HfO<sub>2</sub> [Pca2<sub>1</sub>, No. 29], Ti<sub>Hf</sub>-H<sub>i</sub> pair, charge +2, C1 symmetry, atom: the defect's H, with 1 O, 1 Ti and 1 Hf as neighbours by DFT (r2SCAN) -> largest eigenvalue of the on-site force-constant matrix (all other atoms held fixed) 44.0 eV/Å², second-largest eigenvalue of the single-atom Hessian (all other atoms frozen) 3.38 eV/Å², minimum principal value of the onsite force-constant tensor Φ<sub>ii</sub> (all other atoms clamped) 2.13 eV/Å², harmonic ZPE(H) − ZPE(D) 91 meV
wurtzite GaN, B<sub>Ga</sub>-Fe<sub>Ga</sub> pair, charge 0, C1 symmetry, atom: the defect's B, with 4 N as neighbours by DFT (r2SCAN) -> largest eigenvalue of the on-site force-constant matrix (all other atoms held fixed) 15.9 eV/Å², second-largest eigenvalue of the single-atom Hessian (all other atoms frozen) 15.6 eV/Å², minimum principal value of the onsite force-constant tensor Φ<sub>ii</sub> (all other atoms clamped) 14.9 eV/Å²
3C-CSi [F-43m, No. 216], C<sub>Si</sub>-N<sub>C</sub> pair, 3C polytype, charge +1, C3v symmetry, atom: the defect's N, with 3 Si as neighbours by DFT (r2SCAN) -> largest eigenvalue of the on-site force-constant matrix (all other atoms held fixed) 27.3 eV/Å², second-largest eigenvalue of the single-atom Hessian (all other atoms frozen) 27.1 eV/Å², minimum principal value of the onsite force-constant tensor Φ<sub>ii</sub> (all other atoms clamped) 11.7 eV/Å²
HfO<sub>4</sub>Zr [Pc, No. 7], C<sub>O</sub>-La<sub>Zr</sub> pair, polar orthorhombic phase, Hf and Zr in alternate (001) planes, charge 0, at a 3-fold site of O, C1 symmetry, atom: the defect's C, with 1 O, 1 Hf, 2 Zr and 1 La as neighbours by DFT (r2SCAN) -> largest eigenvalue of the on-site force-constant matrix (all other atoms held fixed) 26.5 eV/Å², second-largest eigenvalue of the single-atom Hessian (all other atoms frozen) 22.8 eV/Å², minimum principal value of the onsite force-constant tensor Φ<sub>ii</sub> (all other atoms clamped) 7.00 eV/Å²
BN [F-43m], Be on B's site next to interstitial H, charge 0, Cs symmetry, atom: the defect's Be, with 1 H and 3 N as neighbours by DFT (r2SCAN) -> largest eigenvalue of the on-site force-constant matrix (all other atoms held fixed) 33.7 eV/Å², second-largest eigenvalue of the single-atom Hessian (all other atoms frozen) 29.0 eV/Å², minimum principal value of the onsite force-constant tensor Φ<sub>ii</sub> (all other atoms clamped) 9.92 eV/Å²
bixbyite In2O3 [Ia-3], N on O's site next to Sn on In's site, charge 0, C1 symmetry, atom: the defect's N, with 1 Sn and 3 In as neighbours by DFT (r2SCAN) -> largest eigenvalue of the on-site force-constant matrix (all other atoms held fixed) 23.4 eV/Å², second-largest eigenvalue of the single-atom Hessian (all other atoms frozen) 14.9 eV/Å², minimum principal value of the onsite force-constant tensor Φ<sub>ii</sub> (all other atoms clamped) 12.5 eV/Å²